First-principles data

c-Si, N_Si-Sn_Si complex, charge state +1, C_3v symmetry / RPBE at r2SCAN's lattice (remark: may depend on the cell's size and k-points) / mean separation of the defect's nitrogen atom from 3 neighbouring silicon atoms: 1.962 Å